Calculated properties

According to PBEsol, the FePt2Au (110) surface in P4/mmm, tetragonal (5.9 Å film) has a density of states within about 0.2 eV of the Fermi level of 0.862 states/eV per atom, a spin polarisation near the Fermi level of -40.38 % and a largest spin moment on one atom of 3.184 μB. At the r2SCAN level, Ag6Al in R-3, rhombohedral shows a computed band gap of 0.00 eV.